| Compound | Symmetry | Method | Electrical resistivity at 300 K [uOhm cm] |
|---|---|---|---|
| La2InGe2 | P4/mbm | r²SCAN | 63 |
| Heusler ScPd2In | - | r²SCAN | 17 |